First-principles data

| Formula | Space group | Case | Method | Remark | Result |
|---|---|---|---|---|---|
| near-interfacial V_O defect with one N atom added, a-Al2O3 on a-InGaZnO4 | - | 2.0 Å deep in a-Al2O3, measured from interface 1 | TASK | one site in one model; shallow levels aren't counted; includes a wider rearrangement of the stack | stable defect charge at E_F − E_V = 0, with E_V that of a-InGaZnO4 3 e; q at E_F = E_CBM of amorphous InGaZnO4 -1 e |
| hexagonal Ru | P63/mmc | tensile axis ∥ [0001], all other σ_ij = 0 | r²SCAN | past the first instability in r2SCAN | lowest normal-mode frequency of a small supercell at tensile strain ε = 7.5% (centre-of-mass translations omitted, negative for an unstable mode) -1.06 THz; lowest normal-mode frequency of a small supercell at tensile strain ε = 10% (centre-of-mass translations omitted, negative for an unstable mode) -3.06 THz; lowest normal-mode frequency of a small supercell at tensile strain ε = 15% (centre-of-mass translations omitted, negative for an unstable mode) -4.69 THz |
| orthorhombic TiSi2 | Fddd | Pt-on-Si substitution (Pt_Si), a < b < c | LAK + defect scattering theory | not checked against measurements | average residual resistivity per at.% over crystal directions, dilute limit 32.4 μΩ cm per at.% |
| gas-phase reaction BHCl2 → BCl2 + H | - | - | rev-vdW-DF2//PBE0-D3(BJ) | not checked against measurements | ΔH_298K of reaction 428.1 kJ mol⁻¹ |
| amorphous Ru80P20 with one Ru atom replaced by Ti | - | average over sites | r²SCAN | not checked against measurements; a learned potential made the glass; sites were chosen for an easy hop of the host's atom | E_b(solute–V_Ru), neighbouring pair, positive for attraction 0.20 eV; barrier to jump into a neighbouring Ru vacancy 0.39 eV |
| K atom dissolved interstitially in amorphous Zn2SiO4 | - | E_F at midgap | r²SCAN+rVV10 on r²SCAN geometries | not checked against measurements; a learned potential made the glass | thermodynamically stable charge state 1 e |
| NH3* + I* → NH2* + HI* on Si-terminated CoSi2(111) | - | - | r²SCAN+rVV10//rev-vdW-DF2 | not checked against measurements | reaction energy relative to isolated adsorbed species, without coadsorbate interactions 1.28 eV |
| amorphous InGaZnO4 (cooled at 3 K/ps) | - | O atom (bonded to 2 In and 1 Ga; 3.44 Å from the defect) at an O vacancy holding one H (charge -1; as H on metal; the missing O was bonded to 3 Ga; nearest metals Ga at 1.9 Å, Ga at 2.4 Å, Ga at 2.5 Å, Ga at 2.7 Å and Zn at 3.4 Å) | LAK on r²SCAN geometries | such values missed their lab check; a learned potential made the glass; it may ionize in a larger cell; metals trap two of the electrons, and in HSE06 such forms are almost never as stable as charge +1 | ¹⁷O quadrupolar coupling constant C_Q -4.46 MHz |